Simulation summary

r²SCAN-D4//ωB97X-D3(BJ) gives the gas-phase dissociative ionization e⁻ + 4-MeOC6H4NH2 → C6H6NO (SMILES Nc1ccc([O])cc1) + CH3⁺ + 2 e⁻ (parent molecule: 4-methoxyaniline) a thermochemical threshold energy at 0 K of 12.21 eV.
rev-vdW-DF2 predicts that an adlayer of iPr-amd on Ni/Si-terminated NiSi(111) (1.54 nm² cell, iPr-amd: N,N'-diisopropylacetamidinate) has a work function (2.6 per nm²) of 3.95 eV and a mean Bader charge per adsorbate (2.6 per nm²) of -0.76 e.
detailed balance with unit sticking on optB88-vdW//rev-vdW-DF2 predicts that adsorbed PtF2 on the Si-terminated (011) facet of PtSi (axes chosen so that b < a < c) (remark: the same calculation in rev-vdW-DF2 missed its lab check on binding energies; some starts fell apart, so it may be short-lived) has a log10 of the desorption rate constant in s⁻¹ (200 °C) of -20.8, a log10 of the desorption rate constant in s⁻¹ (300 °C) of -14.5 and a log10 of the desorption rate constant in s⁻¹ (400 °C) of -10.1.
optB88-vdW on rev-vdW-DF2 geometries gives an ordered monolayer of the sulfonic acid C6H6O3S (R-SO3H → RSO3* + H*, R = phenyl, H* on a surface anion) on anatase-type TiO2 with a clean exposed (101) plane (2.58 molecules per nm², 1 per cell) (remark: not checked against measurements) a reaction energy per molecule (from the uncoated surface and the gas, negative if favourable) of -2.23 eV.
transition-state theory on HSE06-D3(BJ)//r²SCAN+rVV10 gives MoCl5 adsorbed on a full inhibitor layer of 1,2-ethanedithiol (bound by ethanedithiol + NH2* → C2H5S2* + NH3; 3.4 per nm²), less one molecule per cell, on amorphous Si3N4 surface with 4.3 NH2 nm⁻² and 4.3 NH nm⁻² (1.16 nm² cell) (remark: not checked against measurements; one patch of a glass that a learned potential made; the reference layer relaxed to a lower form; the slab has a lower form; with estimated vibrations) a Arrhenius activation energy of molecular desorption (400 °C) of 1.37 eV, a log10 of the rate constant of molecular desorption in s⁻¹ (250 °C) of 4.4, a log10 of the rate constant of molecular desorption in s⁻¹ (400 °C) of 7.3 and a log10 of the rate constant of molecular desorption in s⁻¹ (550 °C) of 9.2.
r2SCAN meta-GGA predicts that an O atom (bonded to 1 In, 1 Ga and 1 Zn; 3.69 Å from the defect) at interstitial H (charge -1; as H on metal; nearest metals Zn at 1.7 Å, In at 2.0 Å, In at 2.6 Å, Zn at 3.0 Å and Ga at 3.1 Å) in amorphous In-Ga-Zn oxide (In:Ga:Zn = 1:2:1) (remark: not checked against measurements; a learned potential made the glass; usually not the lowest form at this charge; without the cell's charged background, about 0.2 eV higher per unit of positive charge; with the core hole its sign may differ) has an initial-state O 1s binding-energy shift (relative to its element's mean in the defect-free film) of 0.15 eV and an initial-state O 1s binding-energy shift (relative to the same atom without the defect) of -0.06 eV.
ωB97X-D3(BJ) predicts that gaseous PdOCl (name: chlorooxopalladium) has a zero-point energy of 0.084 eV.
PBEsol + defect scattering theory predicts that off-center Zr on Si's site in ZrSi2 in Cmcm (the 4c Si site whose nearest neighbor is Si at 2.39 Å) (remark: not checked against measurements) has a residual resistivity in the dilute limit (averaged over directions) of 28.5 μΩ cm per at.%.
r2SCAN meta-GGA gives an H atom (of a hydroxyl; nearest O at 0.969 and 2.42 Å; its O has Zn at 2.06 Å (which has 4 O), Zn at 2.07 Å (4 O), In at 2.24 Å (6 O)) at interstitial H (charge -1; as a hydroxyl; nearest metals Zn at 2.6 Å, Zn at 2.7 Å, In at 2.7 Å, In at 2.9 Å and Zn at 3.4 Å) in amorphous form of InGaZnO4 (remark: such values missed their lab check, which had only other elements; a learned potential made the glass; it may ionize in a larger cell; metals trap two of the electrons, and in HSE06 such forms are almost never as stable as charge +1) a quadrupole coupling C_Q of ²H of 0.293 MHz and a field-gradient asymmetry η of 0.01.
harmonic transition-state theory on rev-vdW-DF2 gives the dissociation of adsorbed CH2CCCCH into adsorbed CHCCCCH and H on Mo(110) (remark: this method missed its lab check on barriers) a log10 of the forward rate constant in s⁻¹ (200 °C) of 8.6, a log10 of the forward rate constant in s⁻¹ (300 °C) of 9.3, a log10 of the forward rate constant in s⁻¹ (400 °C) of 9.8 and a log10 of the backward rate constant in s⁻¹ (300 °C, per site at unit coverages) of 4.4.
DD-RSH-CAM gives silver on the zirconium site (AgZr) in m-zirconia (remark: less sure for a partly filled d or f shell) a transition level above valence band (+1/0) of 1.23 eV, a transition level below conduction band (+1/0) of 5.06 eV, a transition level above valence band (0/-1) of 1.50 eV, a transition level below conduction band (0/-1) of 4.79 eV, a transition level above valence band (-1/-2) of 2.35 eV and a transition level below conduction band (-1/-2) of 3.94 eV.
B2GP-PLYP-D3(BJ)//ωB97X-D3(BJ) gives gaseous GaO⁺ (triplet, cation of: gallium monoxide) (remark: the singlet is spin-contaminated, so the true gap is probably about twice this) an electronic energy of the singlet relative to the triplet of 0.31 eV.
B2GP-PLYP-D3(BJ)//ωB97X-D3(BJ) gives gaseous TaCl(OMe)⁺ (triplet, cation of: chloro(methoxo)tantalum) (remark: the singlet is spin-contaminated, so the true gap is probably about twice this) an electronic energy of the singlet relative to the triplet of 0.13 eV.
LAK on r²SCAN geometries gives an O atom (bonded to 1 In, 2 Ga and 1 Zn at 1.92 to 2.19 Å) in amorphous In-Ga-Zn-O (In:Ga:Zn = 2:2:1) (defect-free, quenched sample 3) (remark: such values missed their lab check; a learned potential made the glass) a quadrupole coupling C_Q of ¹⁷O of 2.21 MHz.
RPBE on r²SCAN geometries predicts that vacancy-assisted tungsten migration in ditantalum nitride (Ta2N) in P-31m, no. 162 (on Ta's site, paired with a vacancy of Ta, rich limits set by the pure elements or spontaneous vacancies, ignoring other compounds) (remark: the same calculation in r2SCAN missed its lab check; diffusion in real samples may be far faster) has an activation energy of diffusion with equilibrium vacancies (Ta-rich) of 5.53 eV and an activation energy of diffusion with equilibrium vacancies (N-rich) of 4.36 eV.
r2SCAN meta-GGA predicts that an ordered substitutional alloy with Sn occupying 1/8 of the Al sites in aluminum nitride (AlN) in P63mc, no. 186 (wurtzite structure, neutral Al7SnN8 cell of symmetry P3m1, in tension along [0001], other stresses relaxed) (remark: not checked against measurements; run without spin, though a magnetic state lies lower at the highest stress; earlier instabilities weren't tested) has an ideal tensile strength (first peak of the true stress) of 29.8 GPa, an engineering tensile strain at the peak stress of 11.9 % and a change in the ideal tensile strength from the pure host's of -30.2 %.